First-principles data

r2SCAN ΔSCF on r2SCAN+rVV10 geometries gives a surface Co atom (bonded to 9 Co, and to Mg of the adsorbate; 0.1 Å below the adsorbate-free surface's top heavy atom; one of 3 alike) beside intact adsorbed MgCp2 on clean (0001) surface of cobalt (coverage 1.19 per nm²) (remark: its lab check passed, but had no case like this; partly dissociated, with a bond stretched by over 18%; its calibration, in a metal, may not carry over; at best metastable, as a reacted form is lower; about the mean of a spin-split line) a Co 2p3/2 binding energy (referenced to the Fermi level, calibrated to one measured line) of 778.35 eV.
RPBE ΔSCF on r2SCAN+rVV10 geometries gives a surface Co atom (bonded to 7 Si, and to Al of the adsorbate; 0.5 Å below the adsorbate-free surface's top heavy atom) beside reacted AlMeCl2 (split into AlCl2 (on Co) and CH3 (on Si)) on clean CoSi2(111) surface with Si–Co–Si trilayer termination (coverage 0.91 per nm²) (remark: its lab check passed, but had no case like this; its calibration, in a metal, may not carry over; other products may be lower) a Co 2p3/2 binding energy (referenced to the Fermi level, calibrated to one measured line) of 778.54 eV.
RPBE ΔSCF on r2SCAN+rVV10 geometries gives a Co atom (bonded to 5 C, and to 4 Mo of the surface) of intact adsorbed CoCp2 on clean (110) surface of molybdenum (coverage 0.89 per nm²) (remark: its lab check passed, but had no case like this; partly dissociated, with a bond stretched by over 18%; its calibration, in a metal, may not carry over; less sure for a transition metal in a compound) a Co 2p3/2 binding energy (referenced to the Fermi level, calibrated to one measured line) of 778.66 eV.